Calculated properties

Q: What does r2SCAN on r2SCAN+rVV10 geometries give for reacted AsH3 (split into As (on Ir) and 3 × H (on Ir)) on bare Ir(111) (coverage 0.98 per nm²) (remark: other products may be lower)?
A: The work function with the adsorbate is 5.29 eV.

Q: What does r2SCAN on r2SCAN+rVV10 geometries give for reacted BuSH (split into C4H9S (on Co) and H (on Co)) on Co(0001) (clean surface) (adsorbed at an areal density of 1.19/nm²) (remark: other products may be lower)?
A: The work function with the adsorbate is 4.00 eV.

Task: estimate the r2SCAN on r2SCAN+rVV10 geometries result for reacted AlHMe2 (split into C2H6Al (on Ru) and H (on Ru)) on clean (110) surface of RuAl (adsorbed at an areal density of 1.00/nm²) (remark: other products may be lower).
Answer: work function with the adsorbate 4.44 eV

Task: estimate the r2SCAN on r2SCAN+rVV10 geometries result for intact adsorbed BH3 on Ru(0001), with a quarter layer of O in hcp hollows (2×2) (coverage 0.99 per nm²) (remark: at best metastable, as a reacted form is lower).
Answer: work function with the adsorbate 5.24 eV

Q: What does r2SCAN on r2SCAN+rVV10 geometries give for intact adsorbed Hf(OMe)4 on (111) surface of TiN with a full oxygen overlayer where the next nitrogen layer would lie and hydrogen on every third oxygen atom (adsorbed at an areal density of 1.08/nm²) (remark: an idealized termination)?
A: The work function with the adsorbate is 2.90 eV.

Task: estimate the r2SCAN on r2SCAN+rVV10 geometries result for reacted Si2H6 (split into H4Si2 (on Ni) and 2 × H (on Si)) on clean (010) face of orthorhombic NiSi (Pnma, shortest axis b) (adsorbed at an areal density of 0.89/nm²) (remark: the thin slab distorts; the surface is metastable, as it has a lower form; other products may be lower).
Answer: work function with the adsorbate 4.81 eV

Q: What does r2SCAN on r2SCAN+rVV10 geometries give for intact adsorbed GeF4 on bare Cu(111) (coverage 1.14 per nm²) (remark: at best metastable, as a reacted form is lower)?
A: The work function with the adsorbate is 6.23 eV.

Q: What does r2SCAN on r2SCAN+rVV10 geometries give for intact adsorbed benzotriazole on Mo(110)-(2×1) with 0.5 ML of O in threefold hollow sites (adsorbed at an areal density of 0.89/nm²)?
A: The work function with the adsorbate is 3.76 eV.

Task: estimate the r2SCAN on r2SCAN+rVV10 geometries result for reacted SiH2Cl2 (split into ClH2Si (on Al) and Cl (on Al)) on Al(111) (clean surface) (adsorbed at an areal density of 0.91/nm²) (remark: other products may be lower).
Answer: work function with the adsorbate 4.59 eV

Q: What does r2SCAN on r2SCAN+rVV10 geometries give for reacted SiH3(NiPr2) (split into C6H14NSi (on Rh) and 3 × H (on Rh)) on Rh(111) (clean surface) (adsorbed at an areal density of 1.01/nm²) (remark: other products may be lower)?
A: The work function with the adsorbate is 4.15 eV.

Task: estimate the r2SCAN on r2SCAN+rVV10 geometries result for intact adsorbed SiMe2(NMe2)2 on W(110) (clean surface) (adsorbed at an areal density of 0.88/nm²) (remark: at best metastable, as a reacted form is lower).
Answer: work function with the adsorbate 3.06 eV

Task: estimate the r2SCAN on r2SCAN+rVV10 geometries result for reacted SF6 (split into F3S (on Co) and 3 × F (on Si)) on (111)-oriented CoSi2 with a bare surface ending in the atomic planes Si, Co, Si (adsorbed at an areal density of 0.91/nm²) (remark: other products may be lower).
Answer: work function with the adsorbate 5.38 eV

Q: What does r2SCAN on r2SCAN+rVV10 geometries give for reacted HBr (split into Br (on Al and Ni) and H (on Ni)) on bare NiAl(110) (coverage 1.08 per nm²) (remark: other products may be lower)?
A: The work function with the adsorbate is 4.66 eV.

Q: What does r2SCAN on r2SCAN+rVV10 geometries give for intact adsorbed HCl on pristine (001) facet of C54-type TiSi2 (adsorbed at an areal density of 0.64/nm²) (remark: the thin slab distorts; the surface is metastable, as it has a lower form; at best metastable, as a reacted form is lower)?
A: The work function with the adsorbate is 3.54 eV.